Computed values

crystal, space group, case, functional, remark, result
tetragonal Ta2Pd, I4/mcm, with the lattice vectors of Ta2Ni, DFT-PBEsol, -, "density of states N(E) averaged over approximately EF ± 0.2 eV 0.911 states/eV per atom; unscreened plasma energy averaged over polarisation directions 4.171 eV; intraband plasma frequency ωp (E ∥ ab) 3.815 eV; unscreened plasma frequency along c 4.804 eV; product of resistivity and electron mean free path, averaged over directions 9.699 10⁻¹⁶ Ω m²; in-plane ρ0 × λ (⊥ c) 10.66 10⁻¹⁶ Ω m²"
cubic RuAl, P2_13, -, DFT-r2SCAN, -, density of states N(E) averaged over approximately EF ± 0.2 eV 0.718 states/eV per atom
TiRu2RhAl2, Cmmm, +2.4% uniaxial strain along [010], AM05, -, density of states N(E) averaged over approximately EF ± 0.2 eV 0.423 states/eV per atom
trigonal Ga2Al2N3P, P3m1, "biaxially strained by +1.6% in the (0001) plane, cell otherwise fixed", DFT-r2SCAN, -, density of states N(E) averaged over approximately EF ± 0.2 eV 0.036 states/eV per atom; energy difference ΔE with respect to the unstrained lattice 7.380 meV/atom; average in-plane stress (σxx + σyy)/2 (tensile > 0) 5.621 GPa
orthorhombic YGeBi, Cmcm, -, r2SCAN-L, -, density of states N(E) averaged over approximately EF ± 0.2 eV 0.350 states/eV per atom
tetragonal Ti4MoCo5, P4/mmm, -, DFT-PBEsol, -, density of states N(E) averaged over approximately EF ± 0.2 eV 1.069 states/eV per atom; spin polarization P close to the Fermi level 7.45 %; largest local spin magnetic moment μ_spin 0.403 μ_B
hexagonal VP, P6_3/mmc, initial structure: wurtzite, MS2, -, density of states N(E) averaged over approximately EF ± 0.2 eV 0.855 states/eV per atom; ⟨vF⟩ 2.271 10⁵ m/s; energy relative to the NiAs-type phase 453.8 meV/atom
cubic HfRu3B, Pm-3m, -, MS2, -, density of states N(E) averaged over approximately EF ± 0.2 eV 0.383 states/eV per atom
rhombohedral MgTaI4, R-3m, -, HSE06+D3(BJ), "doubtful: a missing or small moment may come from starting with too little spin, or none", density of states N(E) averaged over approximately EF ± 0.2 eV 0.289 states/eV per atom
tetragonal TaRh2Al3, P4/mmm, -, SCAN, -, density of states N(E) averaged over approximately EF ± 0.2 eV 0.326 states/eV per atom
orthorhombic PdNiSi2, Pmc2_1, -, rev-vdW-DF2, -, density of states N(E) averaged over approximately EF ± 0.2 eV 0.254 states/eV per atom
cubic Sc2IrCo, Fm-3m, -, vdW-DF-cx, -, density of states N(E) averaged over approximately EF ± 0.2 eV 0.372 states/eV per atom; ⟨vF⟩ 4.424 10⁵ m/s; spin polarization P close to the Fermi level 31.78 %; largest local spin magnetic moment μ_spin 0.345 μ_B
L12 ZrRh3, -, "biaxially strained by +3.6% in the (111) plane, cell otherwise fixed", DFT-PBEsol, -, density of states N(E) averaged over approximately EF ± 0.2 eV 0.993 states/eV per atom; ⟨vF⟩ 3.960 10⁵ m/s; energy difference ΔE with respect to the unstrained lattice 62.33 meV/atom; average in-plane stress (σxx + σyy)/2 (tensile > 0) 16.82 GPa
cubic AuLi, P2_13, -, DFT-r2SCAN, -, density of states N(E) averaged over approximately EF ± 0.2 eV 0.220 states/eV per atom
PtZn3, P63/mmc, -, DFT-PBEsol, -, density of states N(E) averaged over approximately EF ± 0.2 eV 0.300 states/eV per atom; Voigt–Reuss–Hill shear modulus 46.10 GPa; isotropic Young's modulus in the Voigt–Reuss–Hill (VRH) scheme 125.3 GPa; single-crystal elastic constant C11 210.1 GPa; single-crystal elastic constant C12 122.3 GPa; single-crystal elastic constant C13 113.0 GPa
monoclinic Ti3CuAl2, P2/m, -, DFT-PBEsol, -, "density of states N(E) averaged over approximately EF ± 0.2 eV 1.035 states/eV per atom; Voigt–Reuss–Hill shear modulus 59.17 GPa; isotropic Young's modulus in the Voigt–Reuss–Hill (VRH) scheme 153.4 GPa; unscreened plasma energy averaged over polarisation directions 3.911 eV; product of resistivity and electron mean free path, averaged over directions 10.04 10⁻¹⁶ Ω m²; ν (Hill average) 0.297"